{"compound": "Ta2WS6", "space_group": "Cm, No. 8", "system": "-1% (001) biaxial strain", "method": "PBE+D3(BJ)", "lattice constant a [Å]": 5.584, "lattice constant b [Å]": 9.672, "lattice constant c [Å]": 6.228, "density [g/cm³]": 7.638, "mean distance to the nearest neighbour [Å]": 2.422, "shortest distance from S to its first shell of neighbours [Å]": 2.413}
{"compound": "Cd4SSeTe2", "space_group": "P3m1, No. 156", "system": "under uniaxial strain of -2% in the [0001] direction", "method": "PBEsol", "lattice constant a [Å]": 4.432, "lattice constant c [Å]": 14.11, "density [g/cm³]": 5.646, "mean distance to the nearest neighbour [Å]": 2.653, "shortest distance from Cd to its first shell of neighbours [Å]": 2.515, "longest distance from Cd to its first shell of neighbours [Å]": 2.801}
{"compound": "NbW2Si6", "space_group": "Fmmm", "system": "-2% uniaxial strain along [001]", "method": "PBEsol", "lattice constant a [Å]": 4.561, "lattice constant b [Å]": 7.960, "lattice constant c [Å]": 13.39, "density [g/cm³]": 8.592, "mean distance to the nearest neighbour [Å]": 2.588, "shortest distance from W to its first shell of neighbours [Å]": 2.580}
{"compound": "Ta2Nb4AsP5", "space_group": "Cm, No. 8", "system": "under uniaxial strain of -1% in the [010] direction", "method": "r2SCAN", "lattice constant a [Å]": 12.00, "lattice constant b [Å]": 3.309, "lattice constant c [Å]": 10.13, "density [g/cm³]": 8.290, "mean distance to the nearest neighbour [Å]": 2.535, "shortest distance from Ta to its first shell of neighbours [Å]": 2.523}
{"compound": "Pd2TeSe3", "space_group": "Pc, No. 7", "method": "rev-vdW-DF2", "lattice constant a [Å]": 6.375, "lattice constant b [Å]": 6.313, "lattice constant c [Å]": 6.376, "density [g/cm³]": 7.473, "mean distance to the nearest neighbour [Å]": 2.561, "β of the conventional cell [°]": 90.54}
{"compound": "Pb2BiTaO6", "space_group": "Amm2, No. 38", "system": "-2.25% (001) biaxial strain", "method": "PBEsol", "lattice constant a [Å]": 7.885, "lattice constant b [Å]": 6.184, "lattice constant c [Å]": 6.801, "density [g/cm³]": 9.016, "mean distance to the nearest neighbour [Å]": 2.059, "shortest distance from Ta to its first shell of neighbours [Å]": 1.846}
{"compound": "Cu6In3Al2GaO12", "space_group": "P-31m, No. 162", "system": "+1% (0001) biaxial strain", "method": "PBE", "lattice constant a [Å]": 5.477, "lattice constant c [Å]": 11.59, "density [g/cm³]": 5.745, "mean distance to the nearest neighbour [Å]": 1.921, "shortest distance from Al to its first shell of neighbours [Å]": 2.017, "longest distance from Al to its first shell of neighbours [Å]": 2.017}
{"compound": "HoCoGa4", "space_group": "Cmcm", "method": "PBE", "lattice constant a [Å]": 4.113, "lattice constant b [Å]": 15.43, "lattice constant c [Å]": 6.463}